First-principles data

- the reaction MoBr4(g) + 6 SiH2I2(g) → MoSi2(s) + SiBr4(g) + 3 SiI4(g) + 6 H2(g): CCSD(T) with measured sublimation enthalpies and rev-vdW-DF2's formation energy of the solid Δ_rH(298 K) -5.02 eV
- PtF6(g) + 3/2 Si2H6(g) -> Pt(s) + 3 SiF2(g) + 9/2 H2(g): CCSD(T) with measured sublimation enthalpies Δ_rH(298 K) -15.02 eV
- the reaction Ru(EtCp)2(g) + AlH(CH3)2(g) → RuAl(s) + 14/3 CH3CCH(g) + 5/12 C2H4(g) + 7/6 CH4(g): ωB97M-V with measured sublimation enthalpies and rev-vdW-DF2's formation energy of the solid (remark: this method missed its lab check) Δ_rH(298 K) 5.95 eV
- reaction 2 Ni(CH2CHCH2)Cp(g) + 7 [Al(CH3)2Cl]2(g) + 17/2 H2(g) → Ni2Al3(s) + 2 Al(CH2CHCH2)(CH3)2(g) + 2 AlCp(g) + 7 Al(CH3)Cl2(g) + 17 CH4(g): ωB97M(2) with measured sublimation enthalpies and rev-vdW-DF2's formation energy of the solid (remark: the same calculation in ωB97M-V missed its lab check) Δ_rH(298 K) 0.42 eV
- WCl5(g) + 5/2 H2O(g) → W(s) + 5/4 O2(g) + 5 HCl(g): CCSD(T) with measured sublimation enthalpies Δ_rH(298 K) 6.17 eV
- the reaction Co(iPr-amd)2(g) + 6 HCHO(g) → Co(s) + 6 C2H2(g) + 4 HCN(g) + 6 CO(g) + 15 H2(g), iPr-amd: N,N'-diisopropylacetamidinate: ωB97M-V with measured sublimation enthalpies (remark: this method missed its lab check) Δ_rH(298 K) 22.21 eV
- reaction Ir(CH2CHCH2)3(g) + 3 HCHO(g) → Ir(cr) + 3 CH2CCH2(g) + 3 CO(g) + 9/2 H2(g): CCSD(T) with measured sublimation enthalpies Δ_rH(298 K) 3.50 eV
- TiI4(g) + 4 SiH3Cl(g) → TiSi2(s) + 2 SiCl2(g) + 6 H2(g) + 2 I2(g): ωB97M(2) with measured sublimation enthalpies and rev-vdW-DF2's formation energy of the solid (remark: the same calculation in ωB97M-V missed its lab check) Δ_rH(298 K) 5.39 eV
- the reaction Ru(cymene)(chd)(g) + 43/3 O3(g) → Ru(s) + 16 CO2(g) + 11 H2O(g), chd: 1,3-cyclohexadiene, cymene: p-cymene: CCSD(T) with measured sublimation enthalpies Δ_rH(298 K) -116.03 eV